Computed values

* InI2 (Pnna, #52), (001) facet, t_film = 5.5 Å: PET-OMAD-S (machine-learned potential) surface energy 0.03 J m⁻²
* Mn4ZnGaC2 (P-6m2), (11-20) surface, 5.7 Å film: hybrid DFT (HSE06) (remark: doubtful: it includes the strain energy of another functional's geometry) surface energy 1.87 J m⁻²
* Pd4Te (P-42_1c, #114), (110) facet, t_film = 15.2 Å: vdW-DF3-opt1 (remark: doubtful: it includes the strain energy of another functional's geometry) surface energy 0.78 J m⁻²
* In4SnTe5 (I4/mmm, #139), (100) facet, t_film = 8.8 Å: MACE-MPA-0 (machine-learned potential) (remark: doubtful: the cells may differ in a second way, such as a distortion that only some of them made, so their differences needn't come from the stated change) surface energy 0.16 J m⁻²